Compound; Space group; System; Functional; Remark; Result
Cs4PF; Pmn21; (100) surface, 5.7 Å film; GGA-PBEsol; doubtful; mean density of states in a window of roughly ±0.2 eV centred on EF 0.433 states/eV per atom
AgCoAl; I4mm, no. 107; -; RPBE; -; "mean density of states in a window of roughly ±0.2 eV centred on EF 0.473 states/eV per atom; mean carrier speed at the Fermi energy 4.350 10⁵ m/s"
BeZnO2; P3m1, no. 156; (11-20) surface, film thickness 5.9 Å; optB86b-vdW; doubtful: it includes the strain energy of another functional's geometry; surface energy σ 0.9 J m⁻²
alpha-tungsten diphosphide; -; (100) surface, film thickness 7.4 Å; rev-vdW-DF2; doubtful: it includes the strain energy of another functional's geometry; surface energy σ 1.9 J m⁻²
Mg4GeSiO8; Ima2, no. 46; Ag_Mg center (site 1 of 4), 1 in every 8 substituted; DFT-LDA; doubtful: it includes the strain energy of another functional's geometry; substitution energy E_sub 6.5 eV
CsAgCl2; P4/mmm, no. 123; -; MACE-MPA-0 (machine-learned potential); -; ΔE_mix vs. Fm-3m CsCl and Fm-3m AgCl 216.5 meV atom⁻¹
Zr2TiNb3; P-6m2, no. 187; -; PET-OMAD-S (machine-learned potential); -; "elastic stiffness c44 1.40 GPa; maximum zone-centre vibrational frequency of the computational cell 236.7 cm-1; Poisson's ratio (Voigt–Reuss–Hill average) 0.452"
CdHg2Zn2Te5; Imm2; -; Stillinger-Weber (force field); -; compression modulus 47 GPa